Computed values

[HSE06] trigonal As2Ga2InP (P3m1), Si-on-Ga substitution (next to 1 As and 3 P), sublattice concentration 1/8 (remark: doubtful: a missing or small moment may come from starting with too little spin, or none): total magnetic moment per cell = 0.000 Bohr magnetons, largest on-site spin moment = 0.000 Bohr magnetons
[PET-MAD-S 1.6+D3(BJ) (machine-learned potential)] cubic Al3As4Ga (P-43m): frequency of the highest optical mode at Γ in the computed cell = 379.6 cm⁻¹
[PBEsol] rhombohedral C2TaV (10-10) (R-3m), d_slab = 3.5 Å: mean NN distance = 2.033 Å, z_max − z_min of the slab's atomic positions = 2.201 Å, closest atom–atom distance = 1.986 Å
[RPBE] monoclinic Ge2Si4W3 (100) (C2/m), d_slab = 6.0 Å (remark: doubtful: it includes the strain energy of another functional's geometry): γ_surf = 2.30 J m⁻²
[PBEsol] β-Ge3N4 (P6_3/m), neutral vacancy on the Ge sublattice, 28 atoms/cell: total magnetic moment per cell = 4 Bohr magnetons
[LDA] Al4NP3, ultrathin sheet (remark: doubtful: it includes the strain energy of another functional's geometry): mixing energy relative to isostructural AlN and AlP sheets = 104.9 meV/atom
[EAM (force field)] ZrTaWMoAl12 (Pmm2): polycrystalline transverse sound velocity = 1.719 km s⁻¹, θ_D^el = 225.4 K
[PET-MAD-S 1.6 (machine-learned potential)] orthorhombic AsNbPTa (100) (Imm2), d_slab = 6.7 Å: γ_surf = 2.51 J m⁻²
[AM05] rhombohedral Ge7SeTe6 (R3), neutral Ge antisite on the Te site (site 1 of 2), 28 atoms/cell: computed largest spacing between adjacent energy levels near the Fermi level = 0.306 eV, computed occupied-unoccupied gap = 0.000 eV
[LDA] BeGeAs2 (R3m), (11-20) surface, 5.7 Å film: γ_surf = 1.04 J m⁻²
[PBEsol] Mg2CaCl6, sheet: VBM depth below vacuum = 8.21 eV
[PBE] orthorhombic InN3ScY (010) (Imm2), d_slab = 4.7 Å: γ_surf = 0.83 J m⁻²
[PBE] chalcopyrite As2GeZn (110), d_slab = 4.1 Å: mean NN distance = 2.395 Å, z_max − z_min of the slab's atomic positions = 2.893 Å, closest atom–atom distance = 2.379 Å
[LDA] Ga2AlN3 (P3m1), neutral N interstitial, 36-atom cell: total magnetic moment per cell = 1 Bohr magnetons, largest on-site spin moment = 0.493 Bohr magnetons
[r2SCAN] orthorhombic LaO3Sc (Pnma), neutral vacancy on the La sublattice, 40 atoms/cell: total magnetic moment per cell = 3 Bohr magnetons, largest on-site spin moment = 0.432 Bohr magnetons
[LDA] monoclinic Ga6NbV (C2/m), neutral vacancy on the Ga sublattice (next to 8 Ga, 3 Nb and 1 V), 24 atoms/cell: electronic density of states near the Fermi level (within about 0.4 eV) = 0.408 states/eV per atom